PET-MAD-S 1.6 (machine-learned potential) gives KTl2InF4 (space group Pm) (remark: doubtful: the cell and its end members may not have kept one structure) a ΔE_mix vs. Pm KTl3F4 and Pm KIn3F4 of -7.593 meV atom⁻¹.